First-principles data

PET-OMAD-S (machine-learned potential) predicts that ScInN₂ (No. 47) has a ΔHf of -0.9 eV/atom.
r2SCAN+rVV10 predicts that Zr₃CoZn₂ (No. 123) (remark: not the ground state; doubtful) has a ΔHf of -0.3 eV/atom.
PBEsol predicts that Mg₃Y₂Sc (No. 123) has a ΔHf of -0.1 eV/atom.
PBEsol gives MgHg3S3Te (Pmn21) a ΔHf of -0.4 eV/atom.